Within evGW0 from r²SCAN, HfMgO₃ [R3c] is found to have an E_g^dir (evGW₀) of 7.97 eV.

Within evGW0 from r²SCAN, Ti₂Sc₂O₇ [Fd3̄m] is found to have an E_g^dir (evGW₀) of 4.54 eV.

Within evGW0 from r²SCAN, SiAs4Se8 [F-43m] is found to have an E_g^dir (evGW₀) of 1.78 eV.

Within evGW0 from r²SCAN, AlScMgO₄ [R3m] is found to have an E_g^dir (evGW₀) of 7.41 eV.